First-principles data

ScZn₃S₄ [Cmmm], cell parameters taken from Mg₃ScS₄
functional: DFT (r2SCAN)
bulk resistivity at room temperature: 47 μΩ cm

NiIr₅ [P4/mmm]
functional: optPBE-vdW
average DOS within approximately ±0.4 eV of the Fermi level: 1.190 states/eV per atom

Mg₄SSe₂Te [Pmm2]
functional: MS0
formation energy: -1.3 eV per atom

Heusler GaMnCo₂ [Fm3̄m]
functional: HSE12s
remark: doubtful
lowest optical-branch frequency at the BZ center (negative for an imaginary mode): 166.3 1/cm

MoWTaHf [Pmmm]
functional: DFT (r2SCAN)
lowest optical-branch frequency at the BZ center (negative for an imaginary mode): 115.1 1/cm
total EPC strength λ: 0.874
electronic mean free path at T = 300 K: 4.131 nm

Ti₂ZrSe₆ [P3̄m1], -1.2% uniaxial strain parallel to [11̄00]
functional: rVV10
volume: 23 Å^3/atom

IrLiSe₂ [R3̄m], (112̄0) plane strained biaxially by -3%
functional: DFT-PBEsol
strain energy Es: 11.91 meV per atom
average in-plane normal stress (+ tensile, − compressive): -3.656 GPa

Au₄HfSc [P4/mmm]
functional: LDA+SOC
average DOS within approximately ±0.2 eV of the Fermi level: 0.297 states/eV per atom